* Ti2Se (C2/m), (100) surface, 13.7 Å film: HISS (remark: doubtful: it includes the strain energy of another functional's geometry) surface energy γ 1.06 J m⁻²
* cesium cadmium telluride (Cs2CdTe2) (No. 72): GW (G0W0 from r2SCAN) computed E_gap 3.32 eV
* Y3Rh2Sn, (101) film, about 10 Å thick (on the ordered crystal's own axes), with Co for the outermost Rh: mBEEF work function Φ 3.23 eV
* W3Se3S2Te (No. 8): GFN1-xTB (tight binding) (remark: doubtful: it relaxed to a cell whose proportions differ from the given one's by over 8%) volume per atom 18.0 Å³/atom